bare TiN(100), reaction C2H5S* + H2 → C2H6S + H* at a full inhibitor layer of diethyl sulfide (bound by Et2S → C2H5S* + C2H5*; 2.2 per nm²), 1.78 nm² cell | optB88-vdW//r2SCAN+rVV10 (remark: r2SCAN+rVV10 missed its lab check on layers' densities and losses) | activation energy from the adsorbed state: 0.60 eV | ETS relative to the separated reactants: 0.51 eV | reaction energy with the products still adsorbed, referenced to the separated reactants: 0.48 eV | ΔE_rxn (separated reactants → separated products): 1.73 eV | byproduct desorption energy, E_des: 1.26 eV